Simulation summary

Ta7CrZn8O28 in P1, #1 by HSE => calculated band gap 2.77 eV
IrAg8La7O16 in R-3m, #166 by B3LYP => calculated band gap 2.70 eV
Hg7Mg8GeO16 in C2/m, #12 by B3LYP => calculated band gap 1.38 eV
lithium magnesium orthophosphate in Pnma, #62 by r²SCAN => calculated band gap 6.48 eV